| formula | space group | system | method | remark | result |
|---|---|---|---|---|---|
| Pb2MgSe3 | P-3m1 | +2.4% biaxial strain in the (0001) plane, other dimensions held | DFT-PBEsol | - | mean NN distance 2.955 Å; shortest Mg–X distance (X in the first shell) 2.850 Å; maximum first-shell Mg–neighbour separation r_max 2.850 Å |
| ZnMg3CdS2Te3 | Cm | - | DFT-PBEsol | doubtful | ε(0) 9.3 |
| InSc3N4 | Pmmm | -2.4% biaxial strain in the (010) plane | PBEsol on HSE06 bands with spin–orbit coupling | doubtful | μp normal to the strained plane at room temperature 73.58 cm²/(V s) |
| ZnCd4SeTe4 | R3m | - | DFT-r2SCAN | - | frequency of the lowest Γ-point optical mode (negative values denote imaginary frequencies) 21.91 cm⁻¹; direction-averaged lattice contribution to the thermal conductivity at room temperature 4.270 W/(m K); lattice thermal conductivity perpendicular to the c axis at room temperature 4.401 W/(m K); Tr(κL)/3 at room temperature with zero isotopic mass variance 4.338 W/(m K) |